Calculated properties

CaEuSnCl6 in P3m1 by GGA-PBEsol => PBEsol energy gap between non-f states at the valency found in the Hubbard-I limit 3.7 eV